Simulation summary

BiGa2SbO8 (space group No. 65) by r²SCAN => average Bader volume per Bi atom 12.3 Å³, average Bader volume per Ga atom 7.2 Å³, average Bader volume per Sb atom 8.9 Å³, average Bader volume per O atom 12.4 Å³
NiIn3 (space group No. 62) by r²SCAN => average Bader volume per Ni atom 15.6 Å³, average Bader volume per In atom 21.4 Å³